Calculated properties

Formula & Space group & Case & Method & Computed energy of the lowest unoccupied state relative to the highest occupied state [eV] & net magnetic moment of the simulation cell (spin only) [μ_B] & Largest single-site spin moment (m_max) [μ_B] \\
\hline
KH₃Cu₂P₂O₈F₂ & C2/m, No. 12 & neutral interstitial fluorine (Fᵢ), simulation box of 36 atoms & hybrid DFT (HSE06) & 0.709 & 5 & 1.077 \\